Formula & Space group & Method & Result & experiment \\
\hline
Mn$_{2}$Fe$_{3}$Co$_{4}$B$_{2}$ & Cmmm & DFT (PBE) & density 7.80 g/cm³; energy above competing phases 32 meV/atom; cohesive energy 5.20 eV/atom; states at Fermi level 0.61 per eV per atom & - \\
Rb$_{3}$TaTe$_{4}$ & I-43m & r²SCAN+rVV10 & density 4.73 g/cm³; cohesive energy 3.54 eV/atom & - \\
Pa$_{4}$U & C2/m & r2SCAN meta-GGA & density 16.12 g/cm³; energy above competing phases 60 meV/atom; cohesive energy 6.13 eV/atom; states at Fermi level 2.06 per eV per atom & - \\
Pb2SbF7 & Cmcm & DFT (PBE) & density 6.47 g/cm³; energy above competing phases 24 meV/atom; cohesive energy 4.00 eV/atom & - \\
LiMgNi2O4 & Imma & DFT (PBE) & density 4.86 g/cm³; energy above competing phases 87 meV/atom; cohesive energy 4.59 eV/atom; states at Fermi level 0.33 per eV per atom & - \\
Cu$_{2}$O & Fd-3m & r2SCAN meta-GGA & density 3.24 g/cm³; cohesive energy 3.82 eV/atom & Cu2O (Pn-3m): cohesive energy 1094.4 kJ/mol, or 3.7809 eV per atom (298 K); Cu2O (cubic, Pn-3m): density 6 g/cm³ \\
Sr$_{2}$HfZrO$_{6}$ & I4/m & r2SCAN meta-GGA & density 6.51 g/cm³; energy above competing phases 8 meV/atom; cohesive energy 6.88 eV/atom & - \\
chalcopyrite CuGaSe2 & I-42d & DFT (PBEsol) & density 5.63 g/cm³ & density 5.56 g/cm³ (chalcopyrite) \\
KMg$_{2}$Zn$_{2}$P$_{3}$ & R-3m & r²SCAN+rVV10 & density 3.04 g/cm³; energy above competing phases -27 meV/atom; cohesive energy 2.97 eV/atom & - \\
D019 ZrNi3 & P63/mmc & DFT (PBE) & density 8.42 g/cm³; energy above competing phases -33 meV/atom; cohesive energy 5.59 eV/atom; states at Fermi level 0.37 per eV per atom & density 8.3 g/cm³ \\
YHgTl & P-3m1 & r2SCAN meta-GGA & density 10.61 g/cm³; energy above competing phases 5 meV/atom; cohesive energy 2.65 eV/atom; states at Fermi level 0.17 per eV per atom & - \\
HfCo$_{2}$Ge$_{2}$ & I4/mmm & DFT (PBE) & density 10.07 g/cm³; energy above competing phases 110 meV/atom; cohesive energy 5.18 eV/atom; states at Fermi level 0.60 per eV per atom & - \\
Tl$_{2}$PtS$_{3}$ & P2$_{1}$/m & r2SCAN meta-GGA & density 8.20 g/cm³; energy above competing phases 37 meV/atom; cohesive energy 3.53 eV/atom & - \\
Li$_{9}$Co$_{2}$Al$_{3}$ & P4/mmm & DFT (PBE) & density 1.88 g/cm³; energy above competing phases 23 meV/atom; cohesive energy 2.67 eV/atom; states at Fermi level 0.51 per eV per atom & - \\
CsTaB2O6 & Pmn21 & r2SCAN meta-GGA & density 4.90 g/cm³; energy above competing phases -35 meV/atom; cohesive energy 6.60 eV/atom & - \\
Ba2MnAs2 & Ibam & r2SCAN meta-GGA & density 5.13 g/cm³; energy above competing phases -21 meV/atom; cohesive energy 3.80 eV/atom & - \\